{"compound": "luzonite-type Ga3InAs4", "method": "TPSS", "calculated gap between filled and empty levels [eV]": 0.000}
{"compound": "SrH4O3", "space_group": "Pmc2_1", "system": "2D slab, 2-layer", "method": "HSE06@PBE", "electron affinity [eV]": 1.86}
{"compound": "tungsten ruthenium oxide WRuO4", "space_group": "Cmmm", "method": "PET-MAD-S 1.6 (machine-learned potential)", "shear modulus (Hill average) [GPa]": 96.09, "Young's modulus (Hill average) [GPa]": 253.6}
{"compound": "Mg2SnSiN4", "space_group": "I-4", "system": "(100) surface, 9.4 Å film", "method": "LDA", "remark": "doubtful: it includes the strain energy of another functional's geometry", "surface energy [J/m2]": 3.15}
{"compound": "titanium chromium aluminum carbide TiCrAlC", "space_group": "P-3m1", "system": "(10-10) surface plane, 5.1-Å-thick slab", "method": "PBE", "remark": "doubtful", "surface energy [J/m2]": 2.54}
{"compound": "WCu2P2Cl2", "system": "2D slab", "method": "r²SCAN+rVV10", "remark": "doubtful", "ionization energy [eV]": 4.64}
{"compound": "W3S4Se2", "space_group": "P3m1", "method": "PBE+D3(BJ)", "lattice constant a [Å]": 3.197, "lattice constant c [Å]": 18.46}
{"compound": "Hf3CN2", "space_group": "P-3m1", "system": "(10-10) surface plane, 11.0-Å-thick slab", "method": "LDA", "mean distance to the nearest neighbour [Å]": 2.144, "distance between the film's outermost nuclei [Å]": 9.781, "shortest distance between two atoms [Å]": 1.995}